Simulation summary

compound, space group, expt., method, remark, formation energy [eV/atom]
Fe6NiGe, P4/mmm, -, r2SCAN, doubtful: it includes the strain energy of another functional's geometry, 0.00
UCd2P2O10, C2/m, -, HSE06, -, -2.38
intermetallic TaRh, "R3̄m, rhombohedral", -, r²SCAN-L, doubtful: it includes the strain energy of another functional's geometry, -0.18
intermetallic Sc₄Ag₂ZnAl, "R3̄m, rhombohedral", -, PET-OMat-S (machine-learned potential), -, -0.34
Y₈InSb₃Te₄, "R3̄m, rhombohedral", -, MACE-MPA-0 (machine-learned potential), -, -1.20
HgPbS2, P-4m2, -, r²SCAN+rVV10, -, -0.29
TlICl₆, "R3̄m, rhombohedral", -, SevenNet-l3i5 (machine-learned potential), -, -0.39
Al₂B₂N₃As, "Imm2, orthorhombic", -, r2SCAN, doubtful: it includes the strain energy of another functional's geometry, -0.54
ZrTl6, Fm-3m, -, OFR2, -, 0.07
zirconium titanium niobium silicide Zr₂TiNbSi₄, "Pm, monoclinic", -, r2SCAN, -, -0.82
ScS4, P4/mcc, -, MACE-MPA-0 (machine-learned potential), -, -0.73
barium lead manganese oxide BaPbMnO₄, "I4mm, tetragonal", -, PBEsol, doubtful: it relaxed to a cell whose proportions differ from the given one's by over 8%, -1.92
intermetallic TaAl, "Pm3̄m, cubic", TaAl (phase not stated): formation enthalpy = -19.2 kcal/mol (298 K), LDA, -, 0.10
rhodium silver germanide Rh₂AgGe, "Fm3̄m, cubic", -, rSCAN, -, -0.16
Li2HgSiSe4, Aem2, -, PBEsol, -, -0.71
ZrW2MoC4, C2/m, -, RPA@r²SCAN, "doubtful: the cells may differ in a second way, such as a distortion that only some of them made, so their differences needn't come from the stated change", -0.18